Simulation summary

[vdW-DF2] Nb2V3Al (space group #166), neutral niobium vacancy (Vac(Nb)), 24 atoms/cell: density of states within about 0.4 eV of the Fermi level = 1.213 states/eV per atom
[PBEsol] gamma-Nb4N3 (space group #139): density of states within about 0.4 eV of the Fermi level = 0.400 states/eV per atom
[HSE06] Y5PtS4 (space group #139): density of states within about 0.4 eV of the Fermi level = 0.425 states/eV per atom
[PBEsol] Ce3InC (space group #166), indium-site mercury (Hg(In)), substituted fraction x = 1/7: density of states within about 0.4 eV of the Fermi level = 3.085 states/eV per atom, spin polarisation near the Fermi level = 30.22 %, net spin moment of the cell = 9.717 μB, largest spin moment on one atom = 0.368 μB
[r²SCAN] Sr3NbTi2O9 (space group #164), oxygen-site chlorine (Cl(O)) (next to 2 Ti), substituted fraction x = 1/27: density of states within about 0.4 eV of the Fermi level = 0.219 states/eV per atom
[HSE06+D3(BJ)] Hf2ZrSnSe8 (space group #10): density of states within about 0.4 eV of the Fermi level = 0.112 states/eV per atom
[PBEsol] FeNi3B2 (space group C2), Zn substituting for Ni (next to 4 B, 4 Fe and 7 Ni), 16.7% Zn: density of states within about 0.4 eV of the Fermi level = 0.636 states/eV per atom, spin polarisation near the Fermi level = -25.88 %, net spin moment of the cell = 3.569 μB, largest spin moment on one atom = 1.773 μB
[PBEsol] Pt13Ni3 (space group #38), nickel-site gold (Au(Ni)) (next to 2 Ni and 10 Pt), substituted fraction x = 1/6: density of states within about 0.4 eV of the Fermi level = 1.468 states/eV per atom, spin polarisation near the Fermi level = -19.93 %, net spin moment of the cell = 9.255 μB, largest spin moment on one atom = 0.858 μB
[MS-B86bl] Hf8C5N3 (space group #166): density of states within about 0.4 eV of the Fermi level = 0.198 states/eV per atom
[SG4] HfSeTe (space group Cm): density of states within about 0.4 eV of the Fermi level = 0.215 states/eV per atom
[HSE06] Zr3NbCo8 (space group R3m): density of states within about 0.4 eV of the Fermi level = 0.833 states/eV per atom
[r²SCAN] A15 trimolybdenum silicide, silicon-site palladium (Pd(Si)), substituted fraction x = 1/8: density of states within about 0.4 eV of the Fermi level = 0.462 states/eV per atom
[r2SCAN+rVV10] ScHfRuNi (space group #216), ruthenium-site cobalt (Co(Ru)), substituted fraction x = 1/8: density of states within about 0.4 eV of the Fermi level = 0.646 states/eV per atom
[PBEsol] ordered Si1.5Sn0.5C (space group #156), carbon-site oxygen (O(C)) (site 2 of 4), substituted fraction x = 1/12: density of states within about 0.4 eV of the Fermi level = 0.151 states/eV per atom
[PBEsol] NiIn2Te4 (space group #5): density of states within about 0.4 eV of the Fermi level = 0.685 states/eV per atom
[r2SCAN+rVV10] ZrPtIn5 (space group P4/mmm), Pd substituting for Pt, 1 in 4: density of states within about 0.4 eV of the Fermi level = 0.423 states/eV per atom